First-principles data

According to RPBE at r2SCAN's lattice, C on O's site next to Ga on Zr's site in monoclinic ZrO2 (P21/c) (charge +1, at a 3-fold site of O, C1 symmetry) (remark: the structure may be metastable in r2SCAN) has a mean distance from C to 2 O neighbours (for the defect's C) of 1.437 Å.
At the r2SCAN level, Y on La's site next to a vacancy of O in hexagonal La2O3 (P-3m1) (charge -2, on the O site with 6 La at 2.73 Å, atom: Y with 5 O at 2.22 to 2.53 Å, part of the defect) (remark: leaves out electrons in basins with no nucleus) shows a Bader charge of Y (ground state) of 1.94 e.
At the PBEsol on r2SCAN geometries level, the point defect Zr_Si in orthorhombic IrSi (iridium monosilicide) (Pnma, no. 62) (remark: not checked against measurements) shows a solution energy (against bulk Zr and bulk Si) of 1.08 eV.
At the r2SCAN ΔSCF on r2SCAN+rVV10 geometries level, a C atom (in C14H20HfO; bonded to H, 2 C and Hf, and to Mo of the surface) of reacted Hf(MeCp)2Me(OMe) (rearranged) on bare Mo(110) (coverage 0.65 per nm²) (remark: not checked against measurements; other products may be lower) shows a core-level C 1s binding-energy shift (relative to C bonded to H, 2 C and Hf in gaseous Hf(MeCp)2Me(OMe), a mean over 4 such atoms, after adding the adsorbate-free surface's work function) of -0.66 eV, an initial-state part of the C 1s shift (relative to C bonded to H, 2 C and Hf in gaseous Hf(MeCp)2Me(OMe), a mean over 4 such atoms, after adding the adsorbate-free surface's work function) of 1.54 eV and a final-state (screening) part of the C 1s shift (relative to C bonded to H, 2 C and Hf in gaseous Hf(MeCp)2Me(OMe), a mean over 4 such atoms, after adding the adsorbate-free surface's work function) of -2.20 eV.
At the PBEsol level, Ti diffusion along the Σ3 (112)[1-10] symmetric tilt grain boundary in fcc Rh (remark: the same calculation in r2SCAN missed its lab check) shows a migration barrier of the pair of substitutional Ti and a vacancy on Rh sites (along [1-10]) of 1.21 eV, a migration barrier of the pair of substitutional Ti and a vacancy on Rh sites (along [11-1]) of 1.23 eV, a migration barrier of the Ti interstitial or interstitialcy (along [1-10]) of 0.60 eV and a migration barrier of the Ti interstitial or interstitialcy (along [11-1]) of 1.05 eV.
According to r2SCAN+rVV10, a surface N atom (bonded to 2 H and Si, and to Ga of the adsorbate; donating an H bond to N; 0.1 Å below the adsorbate-free surface's top heavy atom) beside intact adsorbed GaEt3 on Si(100)-(2×1), with one NH2 and one H on each dimer, and every NH2 on the same side of the row (coverage 0.85 per nm²) has a shortest bond length N-H of 1.02 Å, a longest bond length N-H of 1.03 Å, a bond length N-Si of 1.80 Å, a bond length N-Ga (to the adsorbate) of 2.17 Å and a hydrogen-bond length from H to its acceptor (donated to N) of 2.30 Å.
According to r2SCAN, an O atom (bonded to 3 Ga; 3.90 Å from the defect) at interstitial H (charge -1; as a hydroxyl; nearest metals Zn at 2.4 Å, Ga at 2.4 Å, Zn at 2.4 Å, Zn at 2.6 Å and Ga at 3.2 Å) in amorphous Ga-Zn-O with Ga:Zn = 1:1 (remark: not checked against measurements; a learned potential made the glass; metals trap two of the electrons; includes a lasting rearrangement of the glass; without the cell's charged background, about 0.2 eV higher per unit of positive charge; with the core hole its sign may differ) has an initial-state O 1s binding-energy shift (relative to its element's mean in the defect-free film) of 0.29 eV and an initial-state O 1s binding-energy shift (relative to the same atom without the defect) of 0.08 eV.
According to r2SCAN+rVV10, the reaction Si-OH + HBr → Si-Br + H2O of one molecule with one Si-OH bond in amorphous SiO2 with one OH group to six Si (modelled as Si36O75H6) (at one 1.61 Å bond picked as typical, with the attacked Si bonded to 4 O, and the leaving O to 1 H and 1 Si at an angle of 120° to the bond, with the molecule beside it, before it reacts) (remark: the glass is a bond-switching model) has a distance from the attacked Si to the leaving O of 1.64 Å, a distance from the attacked Si to the molecule's Br of 3.25 Å, a distance from the molecule's Br to the transferred H of 1.45 Å and a distance from the leaving O to the transferred H of 1.71 Å.
At the PBEsol on HSE06 geometries level, the point defect Co_i in sapphire (alumina) (charge +2, spin 3/2, about Ci symmetry, nucleus: Al with 6 O at 1.81 to 2.08 Å, 2.84 Å from the atom with the most spin, mean of 2 alike) shows a quadrupole coupling eQVzz/h of ²⁷Al of -2.60 MHz and a net spin on the atom (in its Voronoi cell) of 0.001 electrons.
According to r2SCAN, a vanadium substitutional on Al in zinc-blende aluminum phosphide has a unpaired electrons (charge +1) of 1, a unpaired electrons (charge 0) of 2, a unpaired electrons (charge -1) of 3, a local moment on the V atom (charge +1, in its PAW sphere) of 1.16 μB, a local moment on the V atom (charge 0, in its PAW sphere) of 1.88 μB and a local moment on the V atom (charge -1, in its PAW sphere) of 2.31 μB.
According to ωB97X-D3(BJ), the transition state for the protolysis reaction SnCl4 + (CH3)3CNH2 → Sn((CH3)3CNH)Cl3 + HCl in the gas phase (via the spin-singlet route) has a Sn-Cl distance (breaking bond) of 3.38 Å, a Sn-Cl Mayer bond order (breaking bond) of 0.16, a H-N distance (breaking bond) of 1.38 Å, a H-N Mayer bond order (breaking bond) of 0.28, a Sn-N distance (forming bond) of 2.04 Å and a Sn-N Mayer bond order (forming bond) of 0.82.
At the detailed balance with unit sticking on optB88-vdW//rev-vdW-DF2 level, Si/Ti-terminated Ti5Si3(0001) with adsorbed CH2CHCCH (remark: the same calculation in rev-vdW-DF2 missed its lab check on binding energies; the program warned about an electronic state) shows a log10 of the desorption rate constant in s⁻¹ (200 °C) of -28.7, a log10 of the desorption rate constant in s⁻¹ (300 °C) of -20.4 and a log10 of the desorption rate constant in s⁻¹ (400 °C) of -14.6.